Calculated properties

* α-cristobalite SiO2(101) with 4.9 single silanols per nm², reaction O-InMe2* + H2O → O-InMe(OH)* + CH4 (co-reactant's ligand exchange; following O-H* + InMe3 → O-InMe2* + CH4; the grafted In is bonded to one O and one OH of the surface), 1.63 nm² cell: ωB97M-V//r2SCAN+rVV10 with a CCSD(T) cluster correction (remark: not checked against measurements) ΔE_ads before reaction (negative if bound) -0.73 eV, E_rxn (separated products vs. separated reactants) -0.91 eV, reaction energy ΔE, separated reactants → adsorbed products (before desorption) -1.08 eV, desorption energy of the volatile product 0.18 eV